Simulation summary

CCHCHCCCHC adsorbed on Ir(211)
functional: optB88-vdW//rev-vdW-DF2
remark: the same calculation in rev-vdW-DF2 missed its lab check
formation energy with CH4(g) and H2(g) as reference states: 7.65 eV

an O vacancy near the interface of amorphous Al2O3 on amorphous InGa3Zn2O8, 3.9 Å into the amorphous InGa3Zn2O8 from interface 2, at a site bonded to 2 Ga + 1 Zn, Fermi level at the VBM of amorphous InGa3Zn2O8, against O2 molecules
functional: r²SCAN
remark: one site in one model; a lower structure may be missing; not checked against measurements
defect formation energy in charge state +2: 0.66 eV

TiF adsorbed on Al-terminated γ-TiAl(110)
functional: r2SCAN+rVV10//rev-vdW-DF2
remark: the same calculation in rev-vdW-DF2 missed its lab check; the energy of spin polarization is rev-vdW-DF2's; the slab's lower magnetic state isn't used
formation energy relative to Ti(s), HF(g) and H2(g): -1.76 eV

CHC adsorbed on the Rh (211) facet
functional: optB88-vdW//rev-vdW-DF2
remark: the same calculation in rev-vdW-DF2 missed its lab check
formation energy with CH4(g) and H2(g) as reference states: 1.61 eV

V_O in low-density a-InGaZnO4 (5.24 g/cm³), 7-site average, 2 Ga + 1 Zn around O, E_F = E_CBM, chemical potential from ½O2
functional: HSE06
remark: a learned potential made the glass; not checked against measurements
formation energy in charge state 0: 3.64 eV

Al(CH3)2 adsorbed on Mo(111)
functional: r2SCAN+rVV10//rev-vdW-DF2
remark: the same calculation in rev-vdW-DF2 missed its lab check
formation energy relative to Al(s), CH4(g) and H2(g): -1.33 eV

nitrogen-on-oxygen substitutional defect in amorphous indium-gallium-zinc oxide (In:Ga:Zn molar ratio of 1:1:2), O site originally coordinated by two Zn (1.92, 1.95 Å) and one In (2.11 Å), Fermi level at the CBM, referenced to ½N2 and ½O2
functional: HSE06
remark: a learned potential made the glass; not checked against measurements, and a related check on crystals missed; one site in one model; includes a lasting rearrangement of the glass
formation energy in charge state +1: 4.86 eV

substitutional H on an O site in amorphous gallium zinc oxide (Ga/Zn = 1/5), 5-site average, 1 Ga + 2 Zn coordination, E_F = E_C, ½O2 and ½H2 references
functional: HSE06
remark: a learned potential made the glass; not checked against measurements
formation energy in charge state +1: 3.09 eV

CHCCHC(C)CHC adsorbed on Ru(10-11)
functional: r2SCAN+rVV10//rev-vdW-DF2
remark: the same calculation in rev-vdW-DF2 missed its lab check
formation energy with CH4(g) and H2(g) as reference states: 6.88 eV

molecular O2 trapped interstitially in an amorphous In/Ga/Zn oxide, In:Ga:Zn = 2:1:3, site: beside a void, species at charge 0: triplet O2, metal bonds: Zn at 2.15 Å for one O and none for the other, Fermi level: CBM, reference: O2 gas
functional: HSE06
remark: a learned potential made the glass; not checked against measurements, and a related check on crystals missed; without dispersion; one site in one model
formation energy in charge state 0: 1.50 eV
formation energy in charge state -1: 0.80 eV
formation energy in charge state -2: 0.82 eV

CH2CHC adsorbed on the NiSi (010) facet terminated by nickel and silicon (b axis shortest, c axis longest)
functional: RPBE//rev-vdW-DF2
remark: the same calculation in rev-vdW-DF2 missed its lab check
formation energy with CH4(g) and H2(g) as reference states: 3.46 eV

SiH3 on MnP-type RhSi(011), Si-terminated, in the b < a < c axis setting
functional: r2SCAN+rVV10//rev-vdW-DF2
remark: the same calculation in rev-vdW-DF2 missed its lab check; some starts fell apart, so it may be short-lived
formation energy with SiH4(g) and H2(g) as reference states: -1.26 eV

SiCl2SiCl3 on tetragonal WSi2(112) with Si termination
functional: RPBE//rev-vdW-DF2
remark: the same calculation in rev-vdW-DF2 missed its lab check; some starts fell apart, so it may be short-lived
formation energy E_f with respect to gaseous HCl, SiH4 and H2: -3.78 eV

fluorine-on-oxygen substitutional defect in amorphous indium-gallium-zinc oxide (In:Ga:Zn molar ratio of 1:2:1), Fermi level at the conduction band edge, reference states ½F2 and ½O2, oxygen site with original nearest neighbors Ga (1.86 Å) and In (2.06, 2.16 Å)
functional: r²SCAN
remark: a learned potential made the glass; not checked against measurements; one site in one model; may include the glass's own relaxation
formation energy in charge state +1: -0.78 eV

CNH adsorbed on Si-terminated NbSi2(10-12)
functional: rev-vdW-DF2
remark: this method missed its lab check
formation energy E_f with respect to gaseous CH4, NH3 and H2: 1.17 eV

Cl interstitial in 2:1:2 (In:Ga:Zn) amorphous In-Ga-Zn oxide, at a site hosting a chloride anion at q = -1, Cl coordinated to Zn (2.26 Å) and Ga (2.37 Å), E_F = E_C, ½Cl2 reference
functional: DD-PBE0
remark: a learned potential made the glass; not checked against measurements; one site in one model; includes a lasting rearrangement of the glass
formation energy in charge state -1: -0.64 eV

molecular N2 trapped interstitially in an amorphous In/Ga/Zn oxide, In:Ga:Zn = 5:1:3, cavity-adjacent site, molecular η¹-N2 when q = 0, terminal N not metal-coordinated, bound N at r(Zn–N) = 2.40 Å, E_C − E_F = 0, relative to N2(g)
functional: HSE06
remark: a learned potential made the glass; not checked against measurements; without dispersion; one site in one model
formation energy in charge state 0: 1.89 eV

O2 interstitial in amorphous In-Ga oxide with a cation ratio of In:Ga = 1:5, E_F = E_CBM, with respect to O2(g), site bordering a void, geometry at charge 0: spin-triplet O2, both O atoms without metal bonds
functional: HISS
remark: a learned potential made the glass; not checked against measurements, and a related check on crystals missed; without dispersion; one site in one model
formation energy in charge state 0: 1.16 eV

TaCl2 adsorbed on N-terminated ε-TaN(10-11)
functional: rev-vdW-DF2
remark: this method missed its lab check
formation energy relative to Ta(s), HCl(g) and H2(g): -3.61 eV

CH2CHCH adsorbed on Si-terminated NiSi2(111)
functional: RPBE//rev-vdW-DF2
remark: the same calculation in rev-vdW-DF2 missed its lab check
formation energy with CH4(g) and H2(g) as reference states: 3.55 eV

interstitial C near the interface of SiO2 with the ±c faces of 4H-SiC, 6.1 Å into the 4H-SiC from interface 2, the C face, (000-1), of 4H-SiC against SiO2, bonded to 1 C + 2 Si at charge +2, bonded to 4 Si at charge -2, Fermi level at the VBM of 4H-SiC, against graphite
functional: r²SCAN
remark: one site in one model; not checked against measurements
defect formation energy in charge state +1: 5.08 eV
defect formation energy in charge state 0: 6.22 eV

interstitial fluorine in amorphous Ga2O3, site of a twofold-coordinated fluoride anion at charge -1, F–Ga distances of 1.92 and 1.92 Å, Fermi energy at the conduction band edge, with respect to ½F2
functional: r²SCAN
remark: a learned potential made the glass; not checked against measurements; one site in one model
formation energy in charge state -1: -3.60 eV

an interstitial N2 molecule in amorphous Ga-Zn oxide (Ga:Zn = 1:2), at a site beside a void where it rests at charge 0 as an N2 molecule, with N bonded to no metal, and N bonded to no metal, Fermi level at the conduction band minimum, against N2 gas
functional: HISS
remark: a learned potential made the glass; not checked against measurements; without dispersion; one site in one model
formation energy in charge state 0: 0.44 eV

AlI2* on Al-terminated Al3Ti(110)
functional: r2SCAN+rVV10//rev-vdW-DF2
remark: the same calculation in rev-vdW-DF2 missed its lab check
formation energy relative to Al(s), HI(g) and H2(g): -3.72 eV

an O vacancy near the interface of amorphous SiO2 on amorphous InGaZnO4, 1.3 Å into the amorphous InGaZnO4 from interface 1, at a site bonded to 1 Ga + 2 In, Fermi level at the VBM of amorphous InGaZnO4, against O2 molecules
functional: r²SCAN
remark: one site in one model; not checked against measurements
defect formation energy in charge state +1: 2.50 eV

Co(CH2CHCH2) adsorbed on Co/Si-terminated CoSi(100) precovered with 8.5 SiCl per nm², 1.17 nm² cell
functional: rev-vdW-DF2
remark: this method missed its lab check on clean surfaces; the search may have missed a lower arrangement of the layer
formation energy relative to Co(s), CH4(g) and H2(g): 3.06 eV
change in E_ads with respect to the pristine surface (positive = less strongly bound): 0.70 eV

Al(N(CH3)2)2 adsorbed on Al-terminated θ-CuAl2(001)
functional: optB88-vdW//rev-vdW-DF2
remark: the same calculation in rev-vdW-DF2 missed its lab check
E_f (vs. Al(s), CH4(g), NH3(g), H2(g)): 1.13 eV

surface-bound O atom on Al-terminated Al3Ta(110)
functional: RPBE//rev-vdW-DF2
remark: the same calculation in rev-vdW-DF2 missed its lab check
formation energy with H2O(g) and H2(g) as reference states: -1.12 eV

interstitial O in amorphous In-Ga-Zn oxide (In:Ga:Zn = 1:1:4), at a site where it rests at charge 0 as a peroxide ion, with O bonded to Zn at 2.00 Å, In at 2.23 Å, and O bonded to Zn at 1.97 Å, Zn at 1.98 Å, Fermi level at the conduction band minimum, against ½O2
functional: HISS
remark: a learned potential made the glass; not checked against measurements, and a related check on crystals missed; a single hole may be bound too weakly; one site in one model; includes a lasting rearrangement of the glass; a lower form of another sort isn't counted
formation energy in charge state -1: -0.57 eV

Cl on O's site in amorphous In-Ga-Zn oxide (In:Ga:Zn = 1:4:1), at an O site originally bonded to Ga at 1.82 Å, Zn at 1.96 Å, In at 2.08 Å, Fermi level at the conduction band minimum, against ½Cl2 and ½O2
functional: r²SCAN
remark: a learned potential made the glass; not checked against measurements; one site in one model; includes a lasting rearrangement of the glass
formation energy in charge state -1: 3.03 eV

PF2* on Si-terminated Mo5Si3(110)
functional: RPBE//rev-vdW-DF2
remark: the same calculation in rev-vdW-DF2 missed its lab check
formation energy E_f with respect to gaseous HF, PH3 and H2: -1.74 eV

interstitial chlorine in amorphous In2O3, site where the -1 charge state is a chloride anion, Cl coordinated to three In atoms at 2.52, 2.68 and 2.81 Å, E_F at the conduction band edge, with respect to 1/2 Cl2
functional: HSE06 (relaxed in HSE06)
remark: a learned potential made the glass; not checked against measurements; one site in one model; includes a lasting rearrangement of the glass
formation energy in charge state -1: 0.17 eV